DFT results

| Compound | Functional | Result |
|---|---|---|
| Cr³⁺-doped Rb$_{2}$LiInF$_{6}$ at 4 GPa | Our DFT code and PySCF (periodic CASCI) | ²E energy above the ground state 1.936 eV; ⁴A_2g → ⁴T_2g absorption peak 1.856 eV; ⁴T_2 absorption–emission Stokes shift 0.434 eV; emission transition energy 1.423 eV |
| Rb2NaGaF6:Cr³⁺ at 4.7 GPa | embedded-cluster CASCI(3,5) on r2SCAN orbitals | ²E energy above the ground state 1.966 eV; ⁴A_2g → ⁴T_2g absorption peak 1.813 eV; emission transition energy 1.490 eV |
| Cs$_{2}$NaInCl$_{6}$ doped with trivalent chromium | embedded-cluster CASCI(3,5) on r2SCAN orbitals | ²E energy above the ground state 1.727 eV; ⁴A_2g → ⁴T_2g absorption peak 1.355 eV; emission transition energy 1.020 eV |
| K2NaScF6:Cr³⁺ at 2 GPa | VASP and PySCF (embedded CASSCF) | ²E energy above the ground state 2.443 eV; ⁴A_2g → ⁴T_2g absorption peak 1.847 eV; ⁴T_2 absorption–emission Stokes shift 0.311 eV; emission transition energy 1.536 eV |
| Rb2SiF6:Mn⁴⁺ at 3 GPa | Our DFT code and PySCF (periodic CASCI) | ²E energy above the ground state 1.808 eV; ⁴T_2 absorption–emission Stokes shift 0.415 eV; emission transition energy 1.808 eV |
| Cr³⁺-doped Rb$_{2}$LiGaF$_{6}$ at 5 GPa | VASP and PySCF (embedded CASSCF) | ²E energy above the ground state 2.440 eV; ⁴A_2g → ⁴T_2g absorption peak 1.824 eV; ⁴T_2 absorption–emission Stokes shift 0.330 eV; emission transition energy 1.494 eV |
| Cr³⁺-doped K$_{2}$LiScF$_{6}$ at 2 GPa | VASP and PySCF (embedded CASSCF) | ²E energy above the ground state 2.441 eV; ⁴A_2g → ⁴T_2g absorption peak 1.840 eV; ⁴T_2 absorption–emission Stokes shift 0.328 eV; emission transition energy 1.512 eV |
| Cs2KScF6:Cr³⁺ at 7 GPa | embedded-cluster CASCI(3,5) on r2SCAN orbitals | ²E energy above the ground state 1.969 eV; ⁴A_2g → ⁴T_2g absorption peak 1.850 eV; ⁴T_2 absorption–emission Stokes shift 0.328 eV; emission transition energy 1.522 eV |
| Cr³⁺-doped Cs$_{2}$KInF$_{6}$ at 4.5 GPa | embedded-cluster CASCI(3,5) on r2SCAN orbitals | ²E energy above the ground state 1.970 eV; ⁴T_2 absorption–emission Stokes shift 0.346 eV; emission transition energy 1.406 eV |
| Cs2KInCl6:Mo³⁺ at 4 GPa | embedded-cluster CASCI(3,5) on r2SCAN orbitals | ²E energy above the ground state 1.250 eV; ⁴A_2g → ⁴T_2g absorption peak 2.856 eV; ⁴T_2 absorption–emission Stokes shift 0.503 eV; emission transition energy 1.250 eV |
| Rb2NaAlF6:Cr³⁺ at 4 GPa | Our DFT code and PySCF (periodic CASCI) | ²E energy above the ground state 1.947 eV; ⁴A_2g → ⁴T_2g absorption peak 1.951 eV; ⁴T_2 absorption–emission Stokes shift 0.369 eV; emission transition energy 1.582 eV |
| Mn(IV) impurity center in a Cs$_{2}$SiF$_{6}$ host under 1 GPa of applied pressure | Our DFT code and PySCF (periodic CASCI) | ²E energy above the ground state 1.800 eV; ⁴T_2 absorption–emission Stokes shift 0.430 eV; emission transition energy 1.800 eV |